Simulation summary

At the DFT (PBEsol) level, Ti2ZrAl6 in P6/mmm shows a bulk modulus of 113 GPa.
According to MACE-MPA-0+D3(BJ) (machine-learned potential), Ca2Zn3CdSe4Te2 in P1 has a bulk modulus of 42 GPa.
At the DFT (PBEsol) level, Rb2BiIO6 in Fm-3m shows a bulk modulus of 111 GPa.
According to SevenNet-0 (machine-learned potential), CdSiF6 in Fm-3m has a bulk modulus of 80 GPa.
According to PET-OMat-S (machine-learned potential), Sc3HfZr2Ru6 in Immm has a bulk modulus of 165 GPa.
According to DFT (r2SCAN), Li3WO3F3 in R3 has a bulk modulus of 68 GPa.
According to DFT (PBEsol), Mg3Y2Hf in P4/mmm has a bulk modulus of 51 GPa.
At the SevenNet-l3i5 (machine-learned potential) level, Ni5Ge in Cmmm shows a bulk modulus of 195 GPa.
According to SevenNet-l3i5+D3(BJ) (machine-learned potential), RbK2I3 in P-3m1 has a bulk modulus of 12 GPa.
At the rev-vdW-DF2 level, ZnSiSb2 in I-42d shows a bulk modulus of 49 GPa.
At the SevenNet-l3i5 (machine-learned potential) level, Mg4STeSe2 in Amm2 shows a bulk modulus of 43 GPa.
At the DFT (r2SCAN) level, PdSn2 in Fm-3m shows a bulk modulus of 90 GPa.